formula, space group, case, functional, result
Hf2Zr3C2N3, Cm, "neutral N vacancy (site 3 of 3), 30-atom cell", PBEsol, mean density of states in a window of roughly ±0.4 eV centred on EF 0.225 states/eV per atom
Pt3S2Se3Te, P3m1, "neutral antisite Pt on the Se sublattice (site 2 of 3), 36-atom cell", r²SCAN, mean density of states in a window of roughly ±0.4 eV centred on EF 0.210 states/eV per atom
Ir3LaZn2, P6/mmm, -, HSE06, mean density of states in a window of roughly ±0.4 eV centred on EF 0.516 states/eV per atom
Au6PdSn, P-6m2, -, r²SCAN+SOC, mean density of states in a window of roughly ±0.4 eV centred on EF 0.321 states/eV per atom
Cr3Si-type triniobium aluminide, -, "Cd substitutional on Al, 25% Cd", HSE12s, mean density of states in a window of roughly ±0.4 eV centred on EF 1.007 states/eV per atom
MoSi2-type AlAu2, -, "Ga substitutional on Al, 1 in 16", r²SCAN+SOC, mean density of states in a window of roughly ±0.4 eV centred on EF 0.237 states/eV per atom
NbRuNiAl, I-4m2, "neutral Al vacancy, 32-atom cell", HSE12s, mean density of states in a window of roughly ±0.4 eV centred on EF 0.335 states/eV per atom
Ba2CuO4Zn, P4/mmm, -, PBEsol, mean density of states in a window of roughly ±0.4 eV centred on EF 0.097 states/eV per atom
Cu3Zn, I4/mmm, "Cd substituting for Zn, 1 in 9", r²SCAN, mean density of states in a window of roughly ±0.4 eV centred on EF 0.273 states/eV per atom
In2PdY6, P-62m, "neutral B interstitial, 27-atom cell", r²SCAN, mean density of states in a window of roughly ±0.4 eV centred on EF 1.113 states/eV per atom
BaNiSn, P213, -, MGGAC, mean density of states in a window of roughly ±0.4 eV centred on EF 0.413 states/eV per atom
Mg10ScZn2, P-1, far pair, MS1, mean density of states in a window of roughly ±0.4 eV centred on EF 0.407 states/eV per atom; pair interaction energy E_int (negative values indicate attraction) -0.072 eV
Ir3WO8, Immm, -, vdW-DF-cx, mean density of states in a window of roughly ±0.4 eV centred on EF 0.447 states/eV per atom
Ag4ScTi, P4/mmm, -, PBEsol, mean density of states in a window of roughly ±0.4 eV centred on EF 0.506 states/eV per atom; spin polarization P close to the Fermi level 12.00 %; largest local magnetic moment (spin contribution) 0.420 Bohr magnetons
CsHg, P-1, -, HSE06, mean density of states in a window of roughly ±0.4 eV centred on EF 0.608 states/eV per atom
Ag4LaZn8, C2/m, -, BEEF-vdW, mean density of states in a window of roughly ±0.4 eV centred on EF 0.465 states/eV per atom
Hf2Se3, Cc, "S substituting for Se (site 3 of 6), 1 in 24", r²SCAN, mean density of states in a window of roughly ±0.4 eV centred on EF 0.418 states/eV per atom
ytterbium diboride (YbB2), P6/mmm, -, HSE06, mean density of states in a window of roughly ±0.4 eV centred on EF 0.513 states/eV per atom
C6Hf7N2Ta, Cm, "neutral Hf-site vacancy (site 7 of 7), 48-atom cell", WC, mean density of states in a window of roughly ±0.4 eV centred on EF 0.186 states/eV per atom
Sn3Te4, R-3m, -, HSE06, mean density of states in a window of roughly ±0.4 eV centred on EF 0.422 states/eV per atom
Al3IrSc4, Pmmm, "neutral antisite Ir on the Sc sublattice (next to 4 Al, 4 Ir and 6 Sc), 32-atom cell", r²SCAN, mean density of states in a window of roughly ±0.4 eV centred on EF 0.417 states/eV per atom
C2TaTi3, P63/mmc, "P substitutional on C, 1 in 16", vdW-DF3-opt1, mean density of states in a window of roughly ±0.4 eV centred on EF 0.617 states/eV per atom
A15 Nb3Rh, -, "Cu substitutional on Rh, 1 in 8", HSE06, mean density of states in a window of roughly ±0.4 eV centred on EF 0.610 states/eV per atom
Cu4GaLa2Zn3, P-4m2, "neutral Ga self-interstitial, 30-atom cell", r²SCAN, mean density of states in a window of roughly ±0.4 eV centred on EF 0.520 states/eV per atom